Calculations on an interstitial hydrogen atom complexed with an aluminum-for-hafnium substitution in ordered Hf₀.₅Zr₀.₅O₂ (Pc) (polar orthorhombic phase, Hf and Zr in alternate (001) planes, charge +1, spin 1/2, about C1 symmetry, nucleus: Hf with 7 O at 2.08 to 2.22 Å, 2.13 Å from the atom with the most spin) with HSE06 (remark: a lower, rearranged state exists) yield a net spin on the atom (in its Voronoi cell) of -0.014 electrons, a net s spin on the atom (in its PAW sphere) of -0.001 electrons, a net p spin on the atom (in its PAW sphere) of -0.001 electrons and a net d spin on the atom (in its PAW sphere) of -0.014 electrons. With DD-PBE0 on HSE06 geometries, we obtain for a palladium-for-hafnium substitution in monoclinic hafnium oxide (P2₁/c) (charge +1, spin 1/2, about C1 symmetry, nucleus: Hf with 7 O at 2.04 to 2.32 Å, 2.32 Å from the atom with the most spin) a net spin on the atom (in its Voronoi cell) of -0.010 electrons. With r²SCAN on HSE06 geometries, we obtain for a chlorine-for-carbon substitution complexed with a boron-for-carbon substitution in 4H-silicon carbide (4H polytype, charge +1, spin 1/2, on the hexagonal site of C and the quasi-cubic site of C, about Cs symmetry, nucleus: C with 4 Si at 1.83 to 1.91 Å, 1.83 Å from the atom with the most spin, mean of 2 alike) a net spin on the atom (in its Voronoi cell) of 0.031 electrons. With r²SCAN on HSE06 geometries, we obtain for a germanium-for-aluminum substitution complexed with a carbon-for-nitrogen substitution in AlN (aluminum nitride) (charge +1, spin 1/2, about Cs symmetry, nucleus: C with 1 Ge at 1.89 Å and 3 Al at 1.97 to 2.10 Å, part of the defect and with the most spin) a net spin on the atom (in its Voronoi cell) of 0.591 electrons.